First-principles data

K₃NaCu₄Mo₄N₈ [I4̄m2, no. 119] by r²SCAN → electronic DOS in a window of about ±0.4 eV centered on the Fermi energy 0.515 states/eV per atom